DFT-PBEsol predicts that a neutral iron interstitial in FeMn2S4 in Cm (supercell of 28 atoms) has a near-Fermi-level density of states (DOS, window half-width ≈ 0.4 eV) of 0.769 states/eV per atom, a spin polarization near the Fermi level of 9.48 %, a net μ_spin per cell of 3.549 μ_B and a highest spin magnetic moment among all atomic sites of 3.500 μ_B.
DFT-HSE06 predicts that a rhenium-for-tungsten substitution (site 1 of 2) in Si10TaW4 in I4/mmm (25% Re substitution) has a near-Fermi-level density of states (DOS, window half-width ≈ 0.4 eV) of 0.165 states/eV per atom.